First-principles data

We ran PET-OMAD-S (machine-learned potential) on BeCu2SiTe4 [I-42m] and found that its softest optical mode frequency at q = 0 (negative if unstable) is 68.77 cm-1.
When yttrium nickel lithium silicide (YNiLiSi2) [I-4m2] is calculated with PBEsol, the softest optical mode frequency at q = 0 (negative if unstable) is 150.3 cm-1.